First-principles data

compound & case & theory & remark & overall reaction energy per atom removed [eV] \\
\hline
(111) SrF2 & reaction Sr* + 2 F* + 2 Zn(C2H5)2(g) → Sr vacancy + Sr(C2H5)2(g) + 2 ZnF(C2H5)(g) at a top Sr atom (originally bonded to 7 F), 1.29 nm² cell & r2SCAN+rVV10 & this method missed its lab check on which materials etch & 9.95 \\